Simulation summary

Compound & System & Method & Remark & Log10 of the rate constant in cm³ molecule⁻¹ s⁻¹ (100 °C, high-pressure limit) & Log10 of the rate constant in cm³ molecule⁻¹ s⁻¹ (200 °C, high-pressure limit) & Log10 of the rate constant in cm³ molecule⁻¹ s⁻¹ (300 °C, high-pressure limit) & Log10 of the rate constant in cm³ molecule⁻¹ s⁻¹ (400 °C, high-pressure limit) \\
\hline
the gas-phase reaction RuCp2 + Si(NH2)(OSiH3)3 → Ru(NH2)Cp + Si(OSiH3)3(cyclo[CHCHCHCHCH]) & second reactant: a molecular model of an amino group on oxide; surface modeled: silicon oxynitride & transition-state theory with Eckart tunneling on PW6B95-D3(BJ)//ωB97X-D3(BJ) & not checked against measurements; another of the model's groups binds in the highest saddle, which may lie too low & -55.5 & -46.6 & -41.5 & -37.8 \\
homogeneous gas reaction Ga(CH3)3 + Br → Ga(CH2)(CH3)2 + HBr (abstraction by Br) & - & transition-state theory with Eckart tunneling on CCSD(T)//ωB97X-D3(BJ) & this method's rates of abstraction were about tenfold off measurements; the pair may be trapped as a complex; its basis overbinds saddles with such heavy atoms, so the barrier is probably too low & -16.0 & -14.9 & -14.1 & -13.5 \\
gas-phase abstraction pathway from Ta(CH3)3Cl2 + GeH3 to Ta(CH3)3Cl + GeH3Cl & - & transition-state theory with Eckart tunneling on PBE0-D3(BJ)//ωB97X-D3(BJ) & not checked against measurements; a structure keeps a stray imaginary mode; strong spin-orbit coupling is left out & -17.5 & -16.7 & -16.1 & -15.7 \\
the gas-phase oxidative addition Rh(C2H4)2(acac) + SiH2Cl2 → Rh(SiH2Cl)(C2H4)2(acac)Cl & acac: acetylacetonate & transition-state theory with Eckart tunneling on r2SCAN-D4//ωB97X-D3(BJ) & the same calculation in ωB97M-V missed its lab check on rates; part of the path wasn't followed, so the barrier may be higher; may be far slower at low pressure & -23.5 & -21.8 & -20.6 & -19.8 \\
homogeneous gas-phase protolytic reaction between Ta(CH3)(OH)2Cl2 and H2O producing Ta(OH)3Cl2 and CH4 & - & transition-state theory with Eckart tunneling on CCSD(T)//ωB97X-D3(BJ) & the same calculation in ωB97M-V missed its lab check on rates; its basis overbinds saddles with such heavy atoms, so the barrier is probably too low & -16.3 & -15.8 & -15.4 & -15.1 \\
vapor-phase conversion of Al(CH3)2Cl and SiH2I2 into Al(CH3)ClI and SiH2ICH3 by exchange of ligands & - & transition-state theory with Eckart tunneling on ωB97M-V//ωB97X-D3(BJ) & not checked against measurements & -28.0 & -25.4 & -23.7 & -22.4 \\
homogeneous gas-phase protolytic reaction between B(CH3)2(OCH3) and CH3OH producing B(CH3)(OCH3)2 and CH4 & - & transition-state theory with Eckart tunneling on CCSD(T)//ωB97X-D3(BJ) & the same calculation in ωB97M-V missed its lab check on rates & -31.6 & -28.2 & -25.9 & -24.2 \\
protolysis of Zr(N(CH3)2)4 by CH3OH in the gas phase, giving Zr(N(CH3)2)3(CH3O) and HN(CH3)2 & - & transition-state theory with Eckart tunneling on r2SCAN-D4//ωB97X-D3(BJ) & the same calculation in ωB97M-V missed its lab check on rates; overstated, as the saddle lies below the reactants & -9.7 & -10.6 & -11.3 & -11.7 \\
reaction WO2Cl2(g) + SiHCl3(g) → WO2(SiCl3)Cl(g) + HCl(g) & - & transition-state theory with Eckart tunneling on CCSD(T)//ωB97X-D3(BJ) & not checked against measurements; its basis overbinds saddles with such heavy atoms, so the barrier is probably too low & -40.1 & -34.7 & -31.2 & -28.7 \\
vapor-phase conversion of RuCl4 to Ru(CH3N(CH3)NH)Cl3 by protonolysis with (CH3)2NNH2 (byproduct HCl) & - & transition-state theory with Eckart tunneling on ωB97M-V//ωB97X-D3(BJ) & this method missed its lab check on rates; in ωB97M-V at 300 °C it's limited by collisions, so only an upper bound; a ground state's spin is unsure; overstated, as the saddle lies below the reactants & -9.5 & -9.5 & -9.6 & -10.1 \\
reaction Mo(CH2CHCH2)4(g) + Si2H6(g) → Mo(CH2CHCH2)3(SiH3)(g) + SiH3CH2CHCH2(g) & - & transition-state theory with Eckart tunneling on PBE0-D3(BJ)//ωB97X-D3(BJ) & not checked against measurements; part of the path wasn't followed, so the barrier may be higher & -40.1 & -34.8 & -31.3 & -28.8 \\
the gas-phase ligand exchange TaI5 + SiH(CH3)3 → TaHI4 + SiI(CH3)3 & - & transition-state theory with Eckart tunneling on r2SCAN-D4//ωB97X-D3(BJ) & not checked against measurements & -22.8 & -21.2 & -20.2 & -19.4 \\